DFT results

At the HSE06//r2SCAN+rVV10 level, the reconstructed (101) surface of α-cristobalite SiO2 with NH2, in which 1.2 NH2 per nm² have been replaced by F (in-plane supercell area: 1.63 nm2) (remark: the surface is metastable, as it has a lower form) shows a VBM of the upper half of the slab vs. vacuum of -6.92 eV and a conduction band edge of the slab's upper half on the absolute (vacuum) scale of -0.80 eV. At the r2SCAN+rVV10 level, initially bare hexagonal La2O3(0001) after adsorption of 5.8 HBr per nm² (in-plane supercell area: 1.20 nm2) (remark: a rebuilt layer, which a real surface needn't reach) shows a VBM of the upper half of the slab vs. vacuum of -7.18 eV and a conduction band edge of the slab's upper half on the absolute (vacuum) scale of -3.33 eV. According to HSE06//r2SCAN+rVV10, the (0001) surface of GaN, three quarters of its topmost gallium atoms capped by NH2 and the remainder by NH3, following adsorption of 1.9 HF per square nanometer (in-plane supercell area: 1.05 nm2) (remark: the polar slab has an unscreened field) has a VBM of the upper half of the slab vs. vacuum of -5.57 eV and a conduction band edge of the slab's upper half on the absolute (vacuum) scale of -1.34 eV. At the r2SCAN+rVV10 level, bixbyite Y2O3(111) with 3.1 O nm⁻² substituted by S, starting from the clean surface (in-plane supercell area: 1.94 nm2) shows a VBM of the upper half of the slab vs. vacuum of -6.46 eV and a conduction band edge of the slab's upper half on the absolute (vacuum) scale of -3.46 eV. According to HSE06//r2SCAN+rVV10, F-substituted m-WO3(001), initially bare, with 0.9 O per nm² removed and 2 F added for each (in-plane supercell area: 1.08 nm2) has a VBM of the upper half of the slab vs. vacuum of -9.29 eV and a conduction band edge of the slab's upper half on the absolute (vacuum) scale of -6.83 eV. According to r2SCAN+rVV10, (001)-oriented anatase-phase TiO2 with HBr adsorbed on its previously bare surface at an areal density of 7.0 nm⁻² (in-plane supercell area: 1.28 nm2) (remark: a rebuilt layer, which a real surface needn't reach; the starting surface has a lower form) has a VBM of the upper half of the slab vs. vacuum of -7.62 eV and a conduction band edge of the slab's upper half on the absolute (vacuum) scale of -5.43 eV. At the r2SCAN+rVV10 level, a rearranged form of hydroxylated tetragonal SrTiO3(001), SrO-ended, with OH that bridge two Sr and lattice OH, after adsorbing 0.8 HF per nm² (1.21 nm² cell) (remark: a rebuilt layer, which a real surface needn't reach) shows a VBM of the upper half of the slab vs. vacuum of -5.02 eV and a conduction band edge of the slab's upper half on the absolute (vacuum) scale of -2.40 eV. At the r2SCAN+rVV10 level, diamond(100)(2×1) + 2.0 Cl/nm², adsorbed on the bare symmetric-dimer surface (in-plane supercell area: 1.01 nm2) (remark: r2SCAN+rVV10's magnetism here may be an artefact; this method missed its lab check on level shifts) shows a VBM of the upper half of the slab vs. vacuum of -6.04 eV and a conduction band edge of the slab's upper half on the absolute (vacuum) scale of -4.14 eV.